At the r²SCAN level, a vanadium dopant on a W site in tetragonal tungsten trioxide (P4/nmm) (sublattice concentration 1/8) (remark: doubtful) shows a total spin moment m_s of the cell of 0.117 μ_B and a largest single-site spin moment (m_max) of 0.052 μ_B.
According to r²SCAN, NbTa₃N₅ (Cm) has a density of states N(E) averaged over approximately E_F ± 0.4 eV of 0.186 states/eV per atom and a ΔH_mix relative to Ta₄N₅ (I4/m) and Nb₄N₅ (I4/m) of -9.393 meV atom⁻¹.
At the HSE06 level, the (100) surface plane of gallium diiodide (C2) (slab thickness = 20.6 Å) shows a valence band maximum below the vacuum level of 6.99 eV.
At the HSE06 level, the (010) surface plane of Ag₂GeS₂Te (Imm2) (slab thickness = 5.9 Å) shows a valence band maximum below the vacuum level of 5.54 eV.
At the N12 level, GaAlAu₂Zr₂ (P4̄m2) shows a Debye characteristic temperature from elastic data of 284.5 K.
According to HSEsol, a neutral Cd vacancy (site 1 of 8) in Cd8S3Se5 (P3m1) (48-atom cell) (remark: doubtful: a hybrid seldom loses a moment, so this one has probably kept a false state from its start) has a theoretical largest eigenvalue gap in the neighborhood of the Fermi level of 1.229 eV, a theoretical ε(lowest unoccupied) − ε(highest occupied) of 0.000 eV, a total spin moment m_s of the cell of 0.013 μ_B and a largest single-site spin moment (m_max) of 0.078 μ_B.
According to SOGGA, the (100) surface plane of InCaClBr₂ (Cmcm) (slab thickness = 8.5 Å) has an electron affinity χ of 2.85 eV.
According to HSE06+D3(BJ), a neutral Se antisite on the Cl site (SeCl) in SbSeCl (P2₁/m) (24-atom cell, chemical potentials of the pure elements) (remark: doubtful: it includes the strain energy of another functional's geometry) has a defect formation enthalpy ΔH_f of 1.57 eV.
At the r²SCAN level, Mg substituting for Cu in NaCuHf2Se5 (P21/m) (1 in 4) shows an energy of substitution of -0.50 eV.
At the HSE03 level, Zn₆ScY (P4/mmm) shows a density of states N(E) averaged over approximately E_F ± 0.4 eV of 0.265 states/eV per atom.
According to PBEsol, BaCaRh4In2 (P2/m) has a theoretical electronic band gap of 0.00 eV.
According to HSEsol, a thin film exposing the (112̄0) face of GaTi₂N (slab thickness of about 9 Å, indexed in the ordered cell, Ti atoms nearest the surface replaced with Zr) has a theoretical electronic band gap of 0.00 eV.
At the SevenNet-0 (machine-learned potential) level, Bi substituting for P in zinc-blende GaP (F-43m) (1 in 16) shows an energy of substitution of 1.23 eV.
At the vdW-DF-cx level, Sr4Zn3SF13 (P1) (far pair) (remark: doubtful: it includes the strain energy of another functional's geometry) shows an energy of the pair relative to the two isolated defects of -0.425 eV.
At the vdW-DF-C09 level, a neutral P antisite on the In site (PIn) (site 2 of 3) in AlInPSb (Pmm2) (24-site supercell) shows a total spin moment m_s of the cell of 0.001 μ_B and a largest single-site spin moment (m_max) of 0.000 μ_B.
At the MS1 level, a thin film exposing the (010) face of ordered Mg₀.₅Cd₀.₅S (roughly 13 Å in thickness, outermost Mg sites occupied by Zn) shows a valence band maximum below the vacuum level of 5.40 eV.
According to HISS, Sb₄SSeTe₄ (R3m) has a theoretical largest eigenvalue gap in the neighborhood of the Fermi level of 0.266 eV and a theoretical ε(lowest unoccupied) − ε(highest occupied) of 0.266 eV.
According to PET-OMat-S (machine-learned potential), RuMnNbTi (P4mm) has an atomic volume of 14.6 Å^3/atom.
At the BLYP level, the (100) surface of RbHS (Cmcm) (12.2 Å film) shows a theoretical electronic band gap of 2.89 eV.
According to r²SCAN, the (001) surface plane of thallium periodate (I4₁/a) (slab thickness = 12.6 Å) has an electron affinity χ of 5.07 eV.
According to PBEsol, a neutral Si antisite on the Ni site (SiNi) in Ni₂SmSi₂ (I4/mmm) (25-site supercell) has a density of states N(E) averaged over approximately E_F ± 0.4 eV of 1.950 states/eV per atom, a spin polarization near the Fermi level of 68.23 %, a total spin moment m_s of the cell of 28.25 μ_B and a largest single-site spin moment (m_max) of 5.410 μ_B.
At the r²SCAN+rVV10 level, the neutral Sn vacancy (VSn) (site 2 of 2) in Sn₂Pb₂MgSe₅ (Imm2) (30-site supercell) shows a theoretical largest eigenvalue gap in the neighborhood of the Fermi level of 0.435 eV and a theoretical ε(lowest unoccupied) − ε(highest occupied) of 0.018 eV.
According to LDA, the (100) surface of Ca2B2SiO7 (P-421m) (10.6 Å film) (remark: doubtful: it includes the strain energy of another functional's geometry) has a surface energy of 1.11 J m-2.
At the r²SCAN level, the (100) surface of LaSc2Ga2 (I4/mmm) (8.8 Å film) shows a theoretical electronic band gap of 0.00 eV.